rev-vdW-DF2 on r2SCAN+rVV10 geometries predicts that the reaction Si-CH3 + H2S → Si-SH + CH4 of one molecule with one Si-CH3 bond in Si22C22O33H66 model of organosilicate glass (SiCOH) with a methyl-to-silicon ratio of 1 (representative Si–C bond (1.84 Å), attacked Si bonded to O at 1.62, 1.63 and 1.63 Å and to C at 1.84 Å, leaving C with 3 H and 1 Si at 111°, 111° and 111° to the bond) (remark: barely checked against measurements; the glass is a bond-switching model; probably about 0.2 eV too low, to judge by coupled cluster on molecules) has a ΔE‡ (relative to the separated gas molecule and glass) of 2.32 eV and an activation barrier ΔE‡ referenced to the molecule's most stable precursor state at the bond of 2.53 eV.
r2SCAN+rVV10 gives the reaction C=C + NH3 → C(NH2)-CH of one molecule with one C=C bond in hydrogenated a-C containing 36 atom % H (C96H54 supercell) (lowest located in a site search for this bond type) (remark: barely checked against measurements; the glass is a bond-switching model; probably about 0.2 eV too low, to judge by coupled cluster on molecules) a ΔE‡ (relative to the separated gas molecule and glass) of 1.61 eV.